When Al4CN2O (No. 121) is calculated with optB88-vdW, the calculated bandgap energy is 2.16 eV.
When GeMoO4 (No. 109) is calculated with SCAN, the calculated bandgap energy is 0.00 eV.
We ran HSE12s on Ti3Te (No. 221) and found that its calculated bandgap energy is 0.00 eV.
We ran MS0 on LiNi (R-3m) and found that its calculated bandgap energy is 0.00 eV.